DFT results

r2SCAN+rVV10 predicts that Ta2OTe4Br10 (P-1, no. 2) has an electron DOS mass mde of 1.6 m_e, a Nc at room temperature of 5e+19 cm^-3, an energy of the next conduction band above the lowest one of 0.86 eV, an effective mass (holes) of 2.1 m_e, a hole DOS mass mdh of 3.1 m_e and a Nv at room temperature of 1.3e+20 cm^-3.

r²SCAN predicts that La5Ir2AuIn2 (P4/mbm) has an ε2 at 3 eV excluding the intraband (Drude) term of 14 and an ε2 at 5 eV excluding the intraband (Drude) term of 7.5.